- tetragonal In2BP2As [I-4m2]: DFT (PBEsol) (remark: doubtful) density of states within about 0.2 eV of the Fermi level 0.072 states/eV per atom
- La3Pb7 [Cmmm]: PBE+rVV10L density of states within about 0.2 eV of the Fermi level 0.546 states/eV per atom
- HfZrC2 [P4/mmm]: PW91 density of states within about 0.2 eV of the Fermi level 0.139 states/eV per atom
- orthorhombic YbZrSi2 [Amm2]: DFT (PBE) (remark: doubtful) density of states within about 0.2 eV of the Fermi level 0.506 states/eV per atom, mean Fermi velocity 3.922 10⁵ m/s
- orthorhombic TiTaAl4(010) surface [Amm2], 3.9 Å thick layer: optB88-vdW density of states within about 0.2 eV of the Fermi level 0.689 states/eV per atom
- orthorhombic Pd2InSb(100) surface [Pmn21], 3.9 Å thick layer: DFT (PBEsol) density of states within about 0.2 eV of the Fermi level 0.679 states/eV per atom
- vulcanite CuTe: r²SCAN+D3(BJ) density of states within about 0.2 eV of the Fermi level 0.326 states/eV per atom, mean Fermi velocity 7.633 10⁵ m/s
- orthorhombic TaV [Cmmm]: DFT (PBEsol) density of states within about 0.2 eV of the Fermi level 1.712 states/eV per atom, mean Fermi velocity 3.963 10⁵ m/s
- Li3Mo2AlO6 [C2/m], (100) surface, 9.0 Å film: DFT (PBE) density of states within about 0.2 eV of the Fermi level 0.325 states/eV per atom
- HfPd2, (110) film, about 10 Å thick: DFT (PBE) density of states within about 0.2 eV of the Fermi level 0.548 states/eV per atom
- Ru2PtNi [P4mm], (110) surface, 5.7 Å film: DFT (r2SCAN) density of states within about 0.2 eV of the Fermi level 1.181 states/eV per atom
- tetragonal TiVMnCo [P4mm]: DFT (PBE) density of states within about 0.2 eV of the Fermi level 0.822 states/eV per atom, mean Fermi velocity 2.359 10⁵ m/s, spin polarisation near the Fermi level 53.74 %, largest spin moment on one atom 0.801 μB
- WC-type NbN(11-20) surface, 10.3 Å thick layer: r²SCAN+rVV10 density of states within about 0.2 eV of the Fermi level 0.424 states/eV per atom
- TaPbSe2 [P-6m2], (11-20) surface, 5.2 Å film: DFT (PBE) (remark: doubtful) density of states within about 0.2 eV of the Fermi level 0.649 states/eV per atom
- orthorhombic Sr4In2PN [Amm2]: DFT (PBE) density of states within about 0.2 eV of the Fermi level 0.501 states/eV per atom, shear modulus (Hill average) 14.45 GPa, Young's modulus (Hill average) 36.86 GPa, Poisson's ratio (Hill average) 0.275, longitudinal speed of sound in a polycrystal 3.311 km/s, transverse speed of sound in a polycrystal 1.843 km/s
- Au [Fm-3m]: DFT (PBE) density of states within about 0.2 eV of the Fermi level 0.281 states/eV per atom, mean Fermi velocity 13.48 10⁵ m/s
- HfZrTiSe6 [R3], sheet, 2 layers: rev-vdW-DF2 (remark: doubtful) density of states within about 0.2 eV of the Fermi level 0.106 states/eV per atom
- Mo [Im-3m], (110) surface, 4.5 Å film: DFT (r2SCAN) density of states within about 0.2 eV of the Fermi level 0.964 states/eV per atom
- orthorhombic TiNbGa2 [Pmmm]: PW91 density of states within about 0.2 eV of the Fermi level 0.493 states/eV per atom, mean Fermi velocity 4.752 10⁵ m/s
- rhombohedral CuZnAsBr [R3m], two-dimensional (2D) nanosheet, 4 layers thick: DFT (PBEsol) density of states within about 0.2 eV of the Fermi level 0.247 states/eV per atom
- InBi [F-43m]: RPBE (remark: doubtful) density of states within about 0.2 eV of the Fermi level 0.101 states/eV per atom
- L12 Au3Cu(111) surface, 11.5 Å thick layer: DFT (LDA) (remark: doubtful) density of states within about 0.2 eV of the Fermi level 0.422 states/eV per atom
- Ti3NbN4 [I4/mmm], (100) surface, 8.6 Å film: optB88-vdW density of states within about 0.2 eV of the Fermi level 0.532 states/eV per atom
- hexagonal LuAl3(10-10) surface [P63/mmc], 10.5 Å thick layer: DFT (PBEsol) density of states within about 0.2 eV of the Fermi level 0.422 states/eV per atom
- B2 W0.5Mo0.5(110) surface [Pm-3m], 9.0 Å thick layer: DFT (PBE) density of states within about 0.2 eV of the Fermi level 0.879 states/eV per atom
- monoclinic NbWSn2S8 [Cm], two-dimensional (2D) nanosheet, number of layers: 1: PBE+D3(BJ) density of states within about 0.2 eV of the Fermi level 0.369 states/eV per atom
- monoclinic Co6Pd [C2/m]: DFT (PBEsol) density of states within about 0.2 eV of the Fermi level 1.029 states/eV per atom, spin polarisation near the Fermi level -74.31 %, largest spin moment on one atom 1.802 μB
- Cu3Ti-type Cu3Sn(100) surface, 8.5 Å thick layer: DFT (PBE) density of states within about 0.2 eV of the Fermi level 0.312 states/eV per atom
- orthorhombic ZrTiN(100) surface [Cmmm], 6.9 Å thick layer: r²SCAN+SOC density of states within about 0.2 eV of the Fermi level 0.583 states/eV per atom
- NbWS4 [Cm], sheet, 1 layer: r²SCAN+rVV10+SOC density of states within about 0.2 eV of the Fermi level 0.421 states/eV per atom
- WMo3N4 [P-6m2], (11-20) surface, 5.7 Å film: DFT (PBE) density of states within about 0.2 eV of the Fermi level 0.566 states/eV per atom
- trigonal VSe2 [P-3m1], two-dimensional (2D) nanosheet, 4 layers thick: vdW-DF-cx (remark: not the ground state) density of states within about 0.2 eV of the Fermi level 0.639 states/eV per atom, spin polarisation near the Fermi level -3.05 %, largest spin moment on one atom 0.537 μB